Simulation summary

We ran LDA on r²SCAN+rVV10 geometries on a vacuum-separated Hf<sub>0.5</sub>Zr<sub>0.5</sub>O<sub>2</sub> (001) slab containing 6 cation planes and constructed from the non-centrosymmetric orthorhombic structure (space group Pca2_1) (polar c axis, alternate Hf and Zr layers, 1 × 2 in-plane cell, OH⁻/H⁺ passivation (2 of each, OH⁻ on the positive face, H⁺ on the negative face), 1 Mg-for-Hf substitution and 1 O vacancy per 53 Å² cell, dopants in the outermost cation plane at the positive face) (remark: the same calculation in r2SCAN+rVV10 missed its lab check; the doped film is only metastable with the dopants in the middle; includes a rearrangement of a face with the dopants in the middle) and found that its segregation energy from the film's middle (negative if favorable) is -0.614 eV per Mg. When a vacuum-separated ZrO<sub>2</sub> (100) slab containing 6 cation planes and constructed from the non-centrosymmetric orthorhombic structure (space group Pca2_1) (polar axis [001], bare (1×2) slab, 1 Mg on Zr sites and 1 oxygen vacancy per 51 Å², dopants in the topmost cation layer) is calculated with r²SCAN+rVV10 (remark: this method missed its lab check; the doped film is only metastable; the doped film is only metastable with the dopants in the middle; includes a rearrangement of a face with the dopants in the middle), the segregation energy from the film's middle (negative if favorable) is -1.308 eV per Mg.